{"compound": "an O vacancy with added 2 F near the interface of amorphous HfO2 on amorphous In3GaZn2O8", "system": "0.1 Å into the amorphous HfO2 from interface 1", "method": "HISS", "remark": "one site in one model; the glass itself may hold the carrier; the same calculation in HSE06 missed its lab check", "transition level above valence band of amorphous In3GaZn2O8 (+1/0) [eV]": 0.86}